| Crystal | Space group | Method | Energy above the convex hull [meV per atom] | Mass density [g/cm³] |
|---|---|---|---|---|
| K6FeCl8 | Immm | r²SCAN+U+rVV10 | 27 | 2.06 |